DFT results

When Mn$_2$Fe$_3$PtNi$_4$ (space group P4mm, tetragonal) is calculated with DFT-LDA (remark: doubtful: it includes the strain energy of another functional's geometry), the energy of formation is 0.1 eV per atom.